{"compound": "MgCoAl4", "space_group": "Pmma", "method": "r²SCAN", "bulk elastic modulus [GPa]": 94}
{"compound": "Cr3Ir", "space_group": "Pm-3n", "method": "r²SCAN", "bulk elastic modulus [GPa]": 169}